Computed values

* GeSiCSn (R3m): rev-vdW-DF2 density of electronic states g(E) within roughly 0.2 eV on either side of the Fermi level 0.374 states/eV per atom, Fermi velocity averaged over the Fermi surface 8.065 10⁵ m/s